First-principles data

r2SCAN gives C₆HfTi₅ (C2/m) an unscreened intraband plasma energy of 3.73 eV, a lowest plasmon energy ħω_pl of 11.40 eV, a solar absorptivity of the opaque material of 50 %, a T_lum (film thickness 10 nm) of 27 %, a spectral extent of optical hyperbolicity of 0.00 eV and an average imaginary part of the interband relative permittivity (800–2500 nm) of 26. r2SCAN+rVV10 predicts that Ba3Au2P4 (C2/m) has an average imaginary part of the interband relative permittivity (800–2500 nm) of 13.